- SnGaInZnAs$_2$P$_2$ (P$\bar{4}$2$_1$m, No. 113): r2SCAN+rVV10 energy of formation -0.32 eV per atom
- InIrSm (P$\bar{6}$2m, No. 189), (11$\bar{2}$1) face: DFT-r2SCAN adsorption energy of whole CH4 in r2SCAN -0.20 eV
- CuV2O6 (P-1): DFT-r2SCAN density 3.51 g/cm³, energy above competing phases 22 meV/atom, cohesive energy 5.47 eV/atom
- Ti4Os5Si (P4/mmm): DFT-PBEsol shear modulus 143 GPa, Young's modulus 366 GPa